| Crystal | Space group | Case | Theory | Remark | Result | experiment |
|---|---|---|---|---|---|---|
| Au | Fm-3m | - | PBEsol | - | density of electronic states g(E) within roughly 0.2 eV on either side of the Fermi level 0.284 states/eV per atom; average v$_F$ 13.35 10⁵ m/s; shear modulus (VRH average) 23.87 GPa; Young's modulus (Voigt–Reuss–Hill average) 68.51 GPa; C11 194.2 GPa; C12 167.7 GPa | shear modulus = 27.5 GPa, Young's modulus = 78 GPa (isotropic), C11 = 186 GPa (fcc), C12 = 157 GPa (single crystal, 298 K, adiabatic) |
| NaCl-type lanthanum monobismuthide | - | in the LaSb lattice | PBEsol | - | density of electronic states g(E) within roughly 0.2 eV on either side of the Fermi level 0.164 states/eV per atom; average v$_F$ 5.409 10⁵ m/s; shear modulus (VRH average) 30.78 GPa; Young's modulus (Voigt–Reuss–Hill average) 79.64 GPa; C11 164.1 GPa; C12 14.49 GPa | - |
| PdCuSn$_2$ | Pnnm, #58 | - | PBE | - | density of electronic states g(E) within roughly 0.2 eV on either side of the Fermi level 0.375 states/eV per atom | - |
| PtSeTe | P3m1, #156 | (10$\bar{1}$0) plane strained biaxially by -3.6% | r2SCAN | - | density of electronic states g(E) within roughly 0.2 eV on either side of the Fermi level 0.304 states/eV per atom | - |
| AgCu4 | C2/m | - | r2SCAN | - | density of electronic states g(E) within roughly 0.2 eV on either side of the Fermi level 0.287 states/eV per atom | - |
| CoPdGeSi | P4mm, #99 | - | LDA | - | density of electronic states g(E) within roughly 0.2 eV on either side of the Fermi level 0.556 states/eV per atom; average v$_F$ 3.341 10⁵ m/s | - |
| Au2Ni3In2 | Cm | - | WC | - | density of electronic states g(E) within roughly 0.2 eV on either side of the Fermi level 0.605 states/eV per atom | - |
| cubic rhenium(VI) oxide | - | -1% uniaxial strain parallel to [001] | PBE | doubtful | density of electronic states g(E) within roughly 0.2 eV on either side of the Fermi level 0.221 states/eV per atom | - |
| AgCuPdIn | F$\bar{4}$3m, #216 | - | r²SCAN+rVV10 | - | density of electronic states g(E) within roughly 0.2 eV on either side of the Fermi level 0.313 states/eV per atom; average v$_F$ 11.69 10⁵ m/s; C11 134.6 GPa; C12 136.7 GPa; C44 65.79 GPa | - |
| ordered Si$_{0.5}$Sn$_{0.5}$ | P3m1, #156 | (11$\bar{2}$0) plane strained biaxially by +2% | PBEsol | - | density of electronic states g(E) within roughly 0.2 eV on either side of the Fermi level 0.189 states/eV per atom; E$_{strain}$ 7.178 meV atom⁻¹; mean biaxial stress (tension positive) 2.146 GPa | - |
| Y4Pd4AlBi | P4/m | - | LAK | - | density of electronic states g(E) within roughly 0.2 eV on either side of the Fermi level 0.518 states/eV per atom | - |
| ordered HfTa$_{0.5}$Nb$_{0.5}$N$_2$ | P$\bar{6}$m2, #187 | - | LDA | - | density of electronic states g(E) within roughly 0.2 eV on either side of the Fermi level 0.344 states/eV per atom | - |
| bcc elemental iron | Im$\bar{3}$m, #229 | - | TPSS | - | density of electronic states g(E) within roughly 0.2 eV on either side of the Fermi level 1.034 states/eV per atom; average v$_F$ 3.601 10⁵ m/s; spin polarization near E$_F$ 6.46 %; maximum atom-resolved spin moment 2.441 μ_B | ordered moment = 2.2 μB (for Fe, polarized neutron diffraction) |
| CuCdInO$_3$ | P3m1, #156 | - | PBEsol | - | density of electronic states g(E) within roughly 0.2 eV on either side of the Fermi level 0.299 states/eV per atom | - |
| AgIn | P$\bar{6}$m2, #187 | (0001) plane strained biaxially by +1.5% | r²SCAN+rVV10 | - | density of electronic states g(E) within roughly 0.2 eV on either side of the Fermi level 0.280 states/eV per atom; average v$_F$ 11.81 10⁵ m/s; mean biaxial stress (tension positive) 1.640 GPa | - |
| rocksalt scandium(III) nitride | Fm$\bar{3}$m, #225 | (001)-plane biaxial strain: -3%, cell clamped out of plane | PBEsol | - | density of electronic states g(E) within roughly 0.2 eV on either side of the Fermi level 0.038 states/eV per atom; E$_{strain}$ 38.01 meV atom⁻¹; mean biaxial stress (tension positive) -19.39 GPa | - |
| ordered W$_{0.5}$Mo$_{0.5}$ | Cmmm, #65 | (010) plane strained biaxially by +1.5% | PBE | - | density of electronic states g(E) within roughly 0.2 eV on either side of the Fermi level 0.542 states/eV per atom; average v$_F$ 7.708 10⁵ m/s; mean biaxial stress (tension positive) 6.783 GPa | - |
| Ni$_2$ZnTi | Fm$\bar{3}$m, #225 | - | r2SCAN | - | density of electronic states g(E) within roughly 0.2 eV on either side of the Fermi level 0.703 states/eV per atom; average v$_F$ 3.794 10⁵ m/s; shear modulus (VRH average) 57.22 GPa; Young's modulus (Voigt–Reuss–Hill average) 155.0 GPa; C11 208.1 GPa; C12 162.9 GPa | - |
| HfNb$_2$CN$_2$ | P3m1, #156 | +6.75% [1$\bar{1}$00]/[0001] shear strain | optB88-vdW | - | density of electronic states g(E) within roughly 0.2 eV on either side of the Fermi level 0.409 states/eV per atom | - |
| Hf$_2$W$_2$NbN$_5$ | Cm, #8 | in the Hf$_2$Ti$_2$NbN$_5$ lattice | LDA | - | density of electronic states g(E) within roughly 0.2 eV on either side of the Fermi level 0.291 states/eV per atom | - |
| ZrNbN$_2$ | P4/mmm, #123 | - | rev-vdW-DF2 | - | density of electronic states g(E) within roughly 0.2 eV on either side of the Fermi level 0.453 states/eV per atom | - |
| Os | P63/mmc | +3% biaxial strain in the (11-20) plane, other dimensions held | LDA | - | density of electronic states g(E) within roughly 0.2 eV on either side of the Fermi level 0.646 states/eV per atom; average v$_F$ 7.513 10⁵ m/s; E$_{strain}$ 79.21 meV atom⁻¹; mean biaxial stress (tension positive) 28.37 GPa | - |
| YZn$_5$ | P6/mmm, #191 | - | RPBE | - | density of electronic states g(E) within roughly 0.2 eV on either side of the Fermi level 0.340 states/eV per atom | - |
| β-Ti3Au | Pm-3n | - | PBEsol | - | density of electronic states g(E) within roughly 0.2 eV on either side of the Fermi level 0.940 states/eV per atom | - |